Computed values

ωB97M-V/SMD//B3LYP-D4 run on second transition state in the aqueous cleavage of the Ge-Si bond of Ge(OH)3-SiH3 (a cluster model of SiGe) by OH⁻ with N(CH3)4⁺, 3 further explicit waters, etchant at 1 mol/L, its parts already together, associative path; at this point: Ge-Si breaks finished: bond order (Wiberg) of the Ge–Si linkage to the departing fragment = 0.09, intrinsic atomic orbital partial charge on the central germanium atom = 1.74 e, charge of the departing Si atom in the intrinsic atomic orbital basis = -0.32 e
ωB97M-V/SMD//B3LYP-D4 run on third transition state in the aqueous oxidation of the Ge-Si bond of Ge(OH)2F-SiH3 (a cluster model of SiGe) by peracetic acid, 3 further explicit waters, etchant at 1 mol/L, multistep oxidation; at this point: Ge-O forms, Ge-Si breaks, O-O breaks and H transfer finished: bond order (Wiberg) of the Ge–Si linkage to the departing fragment = 0.66, intrinsic atomic orbital partial charge on the central germanium atom = 1.23 e, charge of the departing Si atom in the intrinsic atomic orbital basis = 0.67 e, Wiberg index for the partially formed Ge-O bond = 0.11
ωB97M-V/SMD//B3LYP-D4 run on the first intermediate in the aqueous cleavage of the Ge-Si bond of GeH(OH)2-SiH3 (a cluster model of SiGe) by OH⁻ with N(CH3)4⁺, 3 further explicit waters, etchant at 1 mol/L, its parts already together, associative path; at this point: adduct finished: bond order (Wiberg) of the Ge–Si linkage to the departing fragment = 0.93, intrinsic atomic orbital partial charge on the central germanium atom = 1.01 e, charge of the departing Si atom in the intrinsic atomic orbital basis = 0.37 e
ωB97M-V/SMD//B3LYP-D4 run on transition state in the aqueous cleavage of the Ge-Si bond of Ge(SiH3)(OH)2-SiH3 (a cluster model of SiGe) by HF, 1 further explicit water, etchant at 1 mol/L, direct path with no adduct; at this point: Ge-F forms, Ge-Si breaks and H transfer finished: bond order (Wiberg) of the Ge–Si linkage to the departing fragment = 0.36, intrinsic atomic orbital partial charge on the central germanium atom = 1.12 e, charge of the departing Si atom in the intrinsic atomic orbital basis = 0.52 e, Wiberg index for the partially formed Ge-F bond = 0.09
ωB97M-V/SMD//B3LYP-D4 run on second saddle point along the reaction coordinate for Ge–Si cleavage by HF2⁻ in water (SiGe modeled as a Ge(SiH3)(OH)2-SiH3 cluster), 6 further explicit waters, etchant at 1 mol/L, associative path; at this point: Ge-Si breaks finished: bond order (Wiberg) of the Ge–Si linkage to the departing fragment = 0.12, intrinsic atomic orbital partial charge on the central germanium atom = 1.33 e, charge of the departing Si atom in the intrinsic atomic orbital basis = -0.26 e
ωB97M-V/SMD//B3LYP-D4 run on earliest intermediate in the H2O2 oxidation, in water, of the Ge-Si linkage of the SiGe cluster model Ge(SiH3)(OH)2-SiH3, 6 further explicit waters, etchant at 1 mol/L, multistep oxidation; at this point: with the bond whole finished: bond order (Wiberg) of the Ge–Si linkage to the departing fragment = 0.89, intrinsic atomic orbital partial charge on the central germanium atom = 0.77 e, charge of the departing Si atom in the intrinsic atomic orbital basis = 0.58 e